Computed values

Compound & Space group & System & Method & Remark & Surface energy per unit area [J/m²] & experimental value \\
\hline
KLaHf$_{2}$O$_{6}$ (potassium lanthanum hafnium oxide) & Imm2, orthorhombic & (100) surface, 11.7 Å film & SevenNet-0 (machine-learned potential) & - & 1.0 & - \\
2H-aluminum monophosphide (10-10) surface & - & 16.7 Å film & PBEsol & - & 0.9 & - \\
SiSe2 & I-42d & (110) surface, 10.0 Å film & PBE & - & 0.4 & - \\
Pt-Au compound PtAu & P-6m2, hexagonal & (11-20) surface, 4.2 Å film & LDA & - & 2.3 & - \\
calcium molybdenum oxide (001) surface & I4$_{1}$/a, tetragonal & 5.5 Å film & PET-OMat-S (machine-learned potential) & - & 0.4 & - \\
VMn$_{2}$Si (vanadium manganese silicide) & Fm-3m, cubic & (110) surface, 7.9 Å film & CHGNet 0.3.0 (machine-learned potential) & - & 1.4 & - \\
ordered W$_{0.5}$Mo$_{0.5}$ (100) surface & C2/m, monoclinic & 13.3 Å film & r2SCAN & - & 3.3 & - \\
Co & Fm-3m & (110) surface, 6.1 Å film & CHGNet 0.3.0 (machine-learned potential) & - & 1.8 & Co (Fm-3m): mean surface energy 2.282 J/m² (high temperature, near melting point) \\
LaPd$_{2}$As$_{2}$ (lanthanum palladium arsenide) & I4/mmm, tetragonal & (100) surface, 4.3 Å film & r2SCAN & doubtful: it includes the strain energy of another functional's geometry & 0.9 & - \\
Au-Hg-Sn compound Au$_{9}$HgSn$_{2}$ & C2, monoclinic & (100) surface, 8.8 Å film & PBE & - & 0.4 & - \\
GeCSi$_{6}$ (010) surface & Cm, monoclinic & 5.5 Å film & r2SCAN & doubtful: the cells may differ in a second way, such as a distortion that only some of them made, so their differences needn't come from the stated change & 1.3 & - \\
ordered InP$_{0.5}$Sb$_{0.5}$ (11-20) surface & R-3m, rhombohedral & 4.0 Å film & r2SCAN & doubtful: it includes the strain energy of another functional's geometry & 0.4 & - \\
In$_{2}$GaAsSb$_{2}$ (010) surface & Imm2, orthorhombic & 11.4 Å film & r2SCAN & - & 0.3 & - \\
molybdenum tetraboride (110) surface & Immm, orthorhombic & 7.6 Å film & LDA & doubtful: it includes the strain energy of another functional's geometry & 2.3 & - \\
AgCuAu2Sn2 & Immm & (100) surface, 4.1 Å film & PBE & - & 0.6 & - \\
Cd$_{2}$ZnTe$_{3}$ (cadmium zinc telluride) & Imm2, orthorhombic & (100) surface, 6.7 Å film & PBEsol & - & 0.3 & - \\
Mg2Si & Fm-3m & (110) surface, 6.7 Å film & PBEsol & - & 0.9 & - \\
strontium iron arsenide (101) surface & I4/mmm, tetragonal & 11.1 Å film & PBEsol & - & 1.2 & - \\
CoAg & P-6m2 & (11-20) surface, 5.3 Å film & PBEsol & - & 1.3 & - \\
CaC2 & I4/mmm & (001) surface, 6.3 Å film & PBEsol & - & 0.7 & - \\
rock salt zirconium(III) nitride (001) surface & Fm-3m, cubic & 6.9 Å film & PBE & - & 1.4 & - \\
GeSiCSn (11-20) surface & P3m1, trigonal & 5.6 Å film & AM05 & doubtful: it includes the strain energy of another functional's geometry & 1.0 & - \\
Ga$_{3}$P$_{2}$As (11-20) surface & P3m1, trigonal & 3.9 Å film & PBEsol & - & 0.6 & - \\
HfNb2TiC4 & C2/m & (010) surface, 7.9 Å film & LDA & doubtful: it includes the strain energy of another functional's geometry & 3.7 & - \\
ordered Zr$_{0.5}$Ti$_{0.5}$N (110) surface & P4/mmm, tetragonal & 8.8 Å film & PET-OMat-S (machine-learned potential) & - & 1.0 & - \\
anti-CdCl2-type yttrium hypocarbide (11-20) surface & - & 8.9 Å film & PBEsol & - & 1.4 & - \\
Fe-Pt-Ni compound FePtNi$_{2}$ & Pmmm, orthorhombic & (110) surface, 8.5 Å film & PBE & - & 1.7 & - \\
ordered In$_{0.5}$Ga$_{0.5}$P (11-20) surface & P3m1, trigonal & 6.1 Å film & PBE & - & 0.6 & - \\
AlBN$_{2}$ (11-20) surface & P3m1, trigonal & 5.7 Å film & r2SCAN+rVV10 & doubtful: it includes the strain energy of another functional's geometry & 1.0 & - \\
beta-gallium sesquioxide (100) surface & - & 6.0 Å film & PBE & doubtful: it includes the strain energy of another functional's geometry & 0.5 & - \\
SrSnSe2 & R-3m & (11-20) surface, 6.6 Å film & PET-MAD-S 1.6 (machine-learned potential) & - & 0.7 & - \\
ditantalum pentoxide (110) surface & Cmmm, orthorhombic & 7.4 Å film & PBE & doubtful: it includes the strain energy of another functional's geometry & 0.6 & - \\